DFT results

Compound, System, Method, Remark, Result
Sn on Ta's site in amorphous Ta50N32O18, mean over sites, RPBE on r²SCAN geometries, not checked against measurements; a learned potential made the glass; some hops differ from the host atom's; sites were chosen for an easy hop of the host's atom, "E_b(solute–V_Ta), neighbouring pair, positive for attraction 0.17 eV"
Nb on Ta's site in amorphous Ta40W35Si25, mean over sites, PBEsol on r²SCAN geometries, not checked against measurements; a learned potential made the glass; only 2 sites gave a value; sites were chosen for an easy hop of the host's atom, "E_b(solute–V_Ta), neighbouring pair, positive for attraction 0.05 eV; barrier to jump into a neighbouring Ta vacancy 0.83 eV; difference in vacancy-mediated diffusion activation energy from Ta self-diffusion, taken as barrier difference less vacancy binding energy -0.10 eV"
Cu at an Ta site in a-Ta39Al14N47, mean over sites, RPBE on r²SCAN geometries, not checked against measurements; a learned potential made the glass; some hops differ from the host atom's; sites were chosen for an easy hop of the host's atom, "E_b(solute–V_Ta), neighbouring pair, positive for attraction -0.45 eV; difference in vacancy-mediated diffusion activation energy from Ta self-diffusion, taken as barrier difference less vacancy binding energy -0.70 eV"
Al on Ta's site in amorphous Ta4N, mean over sites, PBEsol on r²SCAN geometries, not checked against measurements; a learned potential made the glass; sites were chosen for an easy hop of the host's atom, "E_b(solute–V_Ta), neighbouring pair, positive for attraction 0.03 eV"
Zn at an Ta site in a-Ni50Ta50, mean over sites, PBEsol on r²SCAN geometries, not checked against measurements; a learned potential made the glass; only 2 sites gave a value; sites were chosen for an easy hop of the host's atom, "E_b(solute–V_Ta), neighbouring pair, positive for attraction -0.09 eV; barrier to jump into a neighbouring Ta vacancy 0.22 eV"
Hf at an Ta site in a-Ru37Ta37N26, mean over sites, RPBE on r²SCAN geometries, not checked against measurements; a learned potential made the glass; only 2 sites gave a value; sites were chosen for an easy hop of the host's atom, "E_b(solute–V_Ta), neighbouring pair, positive for attraction -0.08 eV; barrier to jump into a neighbouring Ta vacancy 1.08 eV; difference in vacancy-mediated diffusion activation energy from Ta self-diffusion, taken as barrier difference less vacancy binding energy -0.34 eV"